DFT results

PBE0-D3(BJ) on r²SCAN+rVV10 geometries predicts that the reaction Si-CH3 + H2S → Si-SH + CH4 of one molecule with one Si-CH3 bond in OSG network (SiCOH) of composition Si27C18O45H54 with 1.5 silicon atoms per CH3 group (at one 1.83 Å bond picked for a low transition state, with the attacked Si bonded to 3 O and 1 C, and the leaving C to 3 H and 1 Si at angles of 111°, 111° and 111° to the bond) (remark: not checked against measurements; the glass is a bond-switching model) has a ΔE(free molecule + empty glass → pre-reaction complex) of -0.21 eV.

r²SCAN+rVV10 gives the reaction Si-N + H2S → Si-SH + H-N of one molecule with one Si-N bond in hydrogenated amorphous silicon carbon nitride (SiCN:H) with 39 at.% H (model composition Si36N22C28H54) (at one 1.71 Å bond picked for a low transition state, with the attacked Si bonded to 4 N, and the leaving N to 1 H and 2 Si at angles of 112° and 127° to the bond) (remark: not checked against measurements; the glass is a bond-switching model) a ΔE(free molecule + empty glass → pre-reaction complex) of -0.41 eV.

r²SCAN on r²SCAN+rVV10 geometries predicts that the reaction Si-H + CH3OH → Si-OCH3 + H2 of one molecule with one Si-H bond in hydrogenated silicon nitride glass (SiN:H, H atomic fraction 20%) represented by Si44N62H26 (at one 1.48 Å bond picked for a low transition state, with the attacked Si bonded to 1 H and 3 N, and the leaving H to 1 Si) (remark: not checked against measurements; the glass is a bond-switching model) has a ΔE(free molecule + empty glass → pre-reaction complex) of -0.48 eV.

r²SCAN+rVV10 gives the reaction Si-H + H2 → Si-H + H2 of one molecule with one Si-H bond in amorphous SiC:H with a hydrogen content of 42 at.% (simulation cell Si40C44H60) (at one 1.49 Å bond picked for a low transition state, with the attacked Si bonded to 1 H and 3 C, and the leaving H to 1 Si) (remark: not checked against measurements; the glass is a bond-switching model) a ΔE(free molecule + empty glass → pre-reaction complex) of -0.03 eV.

PBE0-D3(BJ) on r²SCAN+rVV10 geometries predicts that the reaction Si-O + H2O → Si-OH + H-O of one molecule with one Si-O bond in BPSG with an atomic ratio B:P:Si = 3:2:14 (modeled as Si28B6P4O75) (at one 1.62 Å bond picked as typical, with the attacked Si bonded to 4 O, and the leaving O to 2 Si at an angle of 143° to the bond) (remark: not checked against measurements; the glass is a bond-switching model) has a ΔE(free molecule + empty glass → pre-reaction complex) of -0.22 eV.

r²SCAN+rVV10 gives the reaction Si-O + NH3 → Si-NH2 + H-O of one molecule with one Si-O bond in amorphous Al2SiO5 (at one 1.6 Å bond picked for a low product, with the attacked Si bonded to 4 O, and the leaving O to 1 Si and 1 Al at an angle of 156° to the bond) (remark: not checked against measurements; a learned potential made the glass; other bonds change too; the search is unsure in glasses with a metal) a ΔE(free molecule + empty glass → pre-reaction complex) of -1.32 eV.

r²SCAN+rVV10 predicts that the reaction Si-O + HF → Si-F + H-O of one molecule with one Si-O bond in fluorosilicate glass (SiOF) with 7% F (modelled as Si36F8O68) (at one 1.63 Å bond picked for a low transition state, with the attacked Si bonded to 4 O, and the leaving O to 2 Si at an angle of 132° to the bond) (remark: not checked against measurements; the glass is a bond-switching model) has a ΔE(free molecule + empty glass → pre-reaction complex) of -0.50 eV.

r²SCAN+rVV10 predicts that the reaction Si-O + HF → Si-F + H-O of one molecule with one Si-O bond in H-free amorphous silicon oxycarbide with 9 at.% C (Si42C10O64 model) (at one 1.61 Å bond picked as typical, with the attacked Si bonded to 4 O, and the leaving O to 2 Si at an angle of 122° to the bond) (remark: not checked against measurements; the glass is a bond-switching model) has a ΔE(free molecule + empty glass → pre-reaction complex) of -0.48 eV.

rev-vdW-DF2 on r²SCAN+rVV10 geometries predicts that the reaction B-C + H2O → B-OH + H-C of one molecule with one B-C bond in SiBCN (amorphous, 8 at% H, model formula Si28B24N54C8H10) (at one 1.61 Å bond picked as typical, with the attacked B bonded to 2 N and 1 C, and the leaving C to 1 B and 3 Si at angles of 102°, 110° and 132° to the bond) (remark: not checked against measurements; the glass is a bond-switching model; this glass's gap and easiest reactions may be those of defects) has a ΔE(free molecule + empty glass → pre-reaction complex) of -0.64 eV.

r²SCAN on r²SCAN+rVV10 geometries predicts that the reaction Si-O + HF → Si-F + H-O of one molecule with one Si-O bond in organosilicate glass (SiCOH) with CH2 as a quarter of its bridges (modelled as Si32C16O48H32) (at one 1.62 Å bond picked for a low product, with the attacked Si bonded to 4 O, and the leaving O to 2 Si at an angle of 162° to the bond) (remark: not checked against measurements; the glass is a bond-switching model) has a ΔE(free molecule + empty glass → pre-reaction complex) of -0.28 eV.